{"compound": "cubic LiVPtCd", "space_group": "F-43m", "method": "PBEsol", "remark": "without LO-TO splitting", "top zone-centre optical mode [cm⁻¹]": 398}
{"compound": "tetragonal CaNiO", "space_group": "P42/mmc", "method": "r2SCAN", "formation energy from the elements [eV/atom]": -1.58}
{"compound": "triclinic Na2Mo2O7", "space_group": "P-1", "method": "PBEsol", "remark": "without LO-TO splitting", "top zone-centre optical mode [cm⁻¹]": 969}
{"compound": "monoclinic SnGe2O3", "space_group": "P21/m", "method": "r2SCAN+rVV10", "D_calc [g/cm3]": 5.636, "average nearest-neighbor distance ⟨dNN⟩ [Å]": 2.001, "lattice constant a [Å]": 4.080, "unit-cell parameter b [Å]": 3.306, "c-axis length [Å]": 13.63, "lattice parameter β (conventional cell) [°]": 90.97}
{"compound": "Li2SrGeSe4", "space_group": "I-42m", "system": "at 1 GPa", "method": "AM05", "hole eff. mass (directional harmonic avg.) [m0]": 0.611}
{"compound": "Ba3AlO4F", "space_group": "I4/mcm", "method": "r2SCAN", "theoretical minimum vertical band gap [eV]": 4.486}
{"compound": "rhombohedral ordered NbGa0.5Al1.5", "space_group": "R-3m", "method": "PBEsol", "remark": "doubtful", "electronic DOS in a window of about ±0.2 eV centered on the Fermi energy [states/eV per atom]": 0.598}
{"compound": "monoclinic PdTeBr", "space_group": "C2/m", "method": "CAM-B3LYP", "theoretical minimum vertical band gap [eV]": 3.649}
{"compound": "monoclinic Pb2ScNbO6", "space_group": "C2/m", "method": "LMBJ", "hole eff. mass (directional harmonic avg.) [m0]": 0.768}
{"compound": "orthorhombic AgSbTe2", "space_group": "Cmmm", "method": "PBEsol", "electronic DOS in a window of about ±0.2 eV centered on the Fermi energy [states/eV per atom]": 0.410, "mean magnitude of the group velocity on the Fermi surface [10⁵ m/s]": 8.018}
{"compound": "monoclinic LiMgSc8Cu2Zn4", "space_group": "P2/m", "method": "PET-OMat-S (machine-learned potential)", "formation energy from the elements [eV/atom]": -0.24}
{"compound": "CdCoO2", "space_group": "P4/mmm", "method": "vdW-DF2", "electronic DOS in a window of about ±0.2 eV centered on the Fermi energy [states/eV per atom]": 0.999, "mean magnitude of the group velocity on the Fermi surface [10⁵ m/s]": 1.275, "spin polarisation in the vicinity of the Fermi level [%]": -74.57, "Voigt–Reuss–Hill shear modulus [GPa]": 34.84, "E_VRH [GPa]": 95.37, "C11 [GPa]": 209.3}